First-principles data

compound  case  theory  mean length of its Zr–N bonds with the surface prior to the kick [angstrom]  initial Bader charge of the Zr recoil atom [e]  mean Bader charge on the bonded N neighbors before the kick [e]
ZrN(100) surface without adsorbates  recoil ejection of Zr from the surface, Zr knocked outward at 0° to the surface normal, starting 0.14 Å below the highest atom, 5 Zr-N bonds to the substrate, 0.84 nm² supercell at 0 K  DFT (r2SCAN)  2.27  1.96  -1.92